{"formula": "CdMgSe (Cd content 50%)", "sg": "P6₃mc", "case": "random solid solution", "xc": "r2SCAN+rVV10", "cell volume per atom [Å³/atom]": 27.2}
{"formula": "CuGa0.5Fe0.5S2", "sg": "I-42d", "case": "random alloy", "xc": "r2SCAN", "cell volume per atom [Å³/atom]": 18.4}